## α-cristobalite SiO2(101) with 4.9 single silanols per nm², C atom (in C3H10HfNO2; bonded to 3 H and C) of the adsorbed product of the step O-Hf(NEtMe)2(OH)* + H2O → O-Hf(NEtMe)(OH)2* + HNEtMe (earlier: Hf(NEtMe)4 binds at O-H and loses NEtMe as HNEtMe, then H2O replaces the grafted group's NEtMe with OH, releasing HNEtMe), coverage 0.61 per nm²
HSE06 ΔSCF on r2SCAN+rVV10 geometries results
remark: not checked against measurements; the product may have lower forms
C 1s binding energy shift relative to C bonded to 3 H and one C in gas-phase Hf(NEtMe)4: 0.20 eV